Calculated properties

Calculations on Tl3CdMn2F9 [P-3m1] with r2SCAN+U yield an in-plane electron effective mass m*ab of 0.57 m0 and a me* along c of 0.54 m0. With r2SCAN+U, we obtain for LiSrMoF6 [P312] an in-plane electron effective mass m*ab of 0.60 m0 and a me* along c of 0.59 m0. Calculations on monoclinic Na2Si2O5 [P21/c] with DFT-r2SCAN yield an electron effective mass along the b axis of 0.50 m0 and a conduction-band effective mass normal to that direction of 0.52 m0. Calculations on tetragonal CuCo2O4 [I41/amd] with r2SCAN+U yield an in-plane electron effective mass m*ab of 5.5 m0 and a me* along c of 3.0 m0. With r2SCAN+rVV10, we obtain for monoclinic Sr2SnBiP [P21/m] an electron effective mass along the b axis of 0.079 m0, a me* along c of 0.20 m0 and an effective electron mass along a* of 0.78 m0. With DFT-r2SCAN, we obtain for trigonal Sr3MgOs2O9 [P-3m1] an in-plane electron effective mass m*ab of 2.1 m0 and a me* along c of 2.7 m0. Calculations on Na4SrSb2 [R-3m] with r2SCAN+rVV10 yield an in-plane electron effective mass m*ab of 0.15 m0 and a me* along c of 0.12 m0. With r2SCAN+rVV10, we obtain for monoclinic Fr2MnVS4 [C2/c] an electron effective mass along the b axis of 0.96 m0 and a me*[100] of 35 m0. With r2SCAN+rVV10, we obtain for monoclinic C7H8N2S [P21/c] an effective electron mass at 4° to the [10−1] direction of 3.1 m0, an electron effective mass along the b axis of 5.7 m0 and an effective electron mass at 23° to the [101] direction of 8.3 m0. Calculations on VSe2 [R3m] with r2SCAN+rVV10 yield an in-plane electron effective mass m*ab of 0.87 m0. Calculations on monoclinic CsRbSiTe2Se [C2/m] with r2SCAN+rVV10 yield an effective electron mass at 12° to the [101] direction of 0.72 m0, an electron effective mass along the b axis of 0.97 m0 and an effective electron mass at 10° to the [10−1] direction of 2.0 m0. Calculations on monoclinic CsCdAsO4 [P21/m] with DFT-r2SCAN yield an electron mass 4° off the a-axis of 0.37 m0, an electron effective mass along the b axis of 0.39 m0 and an electron effective mass along a direction 4° from the reciprocal axis c* of 0.59 m0. With r2SCAN+U, we obtain for MgV4O10 [Amm2] an electron effective mass along the b axis of 1.9 m0. Calculations on triclinic ordered Li2Ge1.5Si0.5O5 [P1] with DFT-r2SCAN yield an electron mass 2° off the a-axis of 0.53 m0, an effective electron mass at 19° to the [1−1−1] direction of 0.58 m0 and an effective electron mass at 24° to the b* axis of 0.64 m0. Calculations on Rb2SrPbCl6 [P21/c] with r2SCAN+rVV10 yield an electron effective mass along the b axis of 0.76 m0, an electron mass 17° off the a-axis of 1.6 m0 and an electron effective mass along a direction 17° from the reciprocal axis c* of 3.3 m0. Calculations on monoclinic BaBiCuTe3 [P21/m] with r2SCAN+rVV10 yield an electron effective mass along the b axis of 0.14 m0, a conduction-band effective mass 2° off the bc-plane normal of 0.41 m0 and a me* at 2° from c of 2.0 m0. Calculations on monoclinic RbCdRuBr6 [C2] with r2SCAN+rVV10 yield an effective electron mass at 28° to the [101] direction of 17 m0 and an effective electron mass at 16° to the [10−1] direction of 23 m0. With DFT-r2SCAN, we obtain for monoclinic Li3CuNp2S6 [C2/m] an electron effective mass along the b axis of 7.8 m0 and a me*[100] of 8.5 m0. Calculations on tetragonal Rb7O2Br3 [I4/mmm] with r2SCAN+rVV10 yield an in-plane electron effective mass m*ab of 0.39 m0 and a me* along c of 0.43 m0. With r2SCAN+rVV10, we obtain for orthorhombic Rb2MgIBr3 [Immm] an electron effective mass along the b axis of 0.31 m0, a me*[100] of 0.36 m0 and a me* along c of 0.60 m0. With r2SCAN+rVV10, we obtain for Ag4AuBr5 [R3m] an in-plane electron effective mass m*ab of 0.093 m0 and a me* along c of 0.53 m0. With r2SCAN+rVV10, we obtain for monoclinic Rb2TeCl4F2 [C2/m] an electron effective mass along the b axis of 0.43 m0 and an electron mass 2° off the a-axis of 2.9 m0. With r2SCAN+rVV10, we obtain for orthorhombic SiPBr [Pmn21] a me*[100] of 0.13 m0, a me* along c of 1.3 m0 and an electron effective mass along the b axis of 11 m0. With DFT-r2SCAN, we obtain for CeRuS3 [Pnma] a me*[100] of 24 m0, a me* along c of 26 m0 and an electron effective mass along the b axis of 30 m0.